Computed values

[AM05] Sr3Sc4O9 [R3], Hg substituting for Sc (site 2 of 4), 1 in 8: M_tot per cell = 1 Bohr magnetons, largest local spin magnetic moment μ_spin = 0.134 Bohr magnetons
[PBEsol] ZnHg₄Se₂Te₃ [Imm2]: calculated electronic band gap = 0.00 eV
[PET-MAD-S 1.6 (machine-learned potential)] CuAg₂PS₄ [I4̄], Ge incorporated on the P sublattice, substituted fraction x = 1/4: energy of substitution = -0.20 eV
[PBEsol] V3Mo4 [I4/mmm], (100) surface, 4.6 Å film: workfunction = 4.06 eV
[MS-PBEl] La2Ni3Pd2Au2 [Fmm2] (remark: doubtful: it includes the strain energy of another functional's geometry): enthalpy of mixing ΔH_mix from the Fmmm end members La₂Ni₃Pd₄ and La₂Ni₃Au₄ = -22.26 meV atom⁻¹
[PET-OMAD-S (machine-learned potential)] HfSr₂Te₄ [Pbam]: lowest optical phonon frequency at Γ (imaginary shown as negative) = 19.40 cm-1
[r2SCAN] AlTaB [Cmcm], (001) facet, 7.7-Å-thick slab: calculated electronic band gap = 0.00 eV
[WC] InAu₅ [P2/m], (110) facet, 8.5-Å-thick slab (remark: doubtful: the cells may differ in a second way, such as a distortion that only some of them made, so their differences needn't come from the stated change): density of states within about 0.2 eV of the Fermi energy = 0.311 states/eV per atom